Computed values

Ac2MgO4 in Cmce / DFT (PBEsol) / highest hole effective mass in any crystal direction: 5.60 m0 / hole DOS mass: 5.65 m0 / VB1–VB2 splitting at the VBM: 0.29 eV / smallest energy separation to the next band among states near the valence band maximum: 0.12 eV
SrHf(PO4)2 in C2/m / r2SCAN meta-GGA / density: 4.55 g/cc / E_compound − E_competing phases: 9 meV/atom / atomization energy per atom: 6.22 eV/atom
Sr3O2I2 in C2/m / r2SCAN+rVV10 / density: 4.67 g/cc / E_compound − E_competing phases: 48 meV/atom / atomization energy per atom: 4.62 eV/atom
ilmenite NaSbO3 / r2SCAN meta-GGA / density: 4.94 g/cc / E_compound − E_competing phases: -86 meV/atom / atomization energy per atom: 4.22 eV/atom [measured: density 4.95 g/cm³ (brizziite, calculated from X-ray cell)]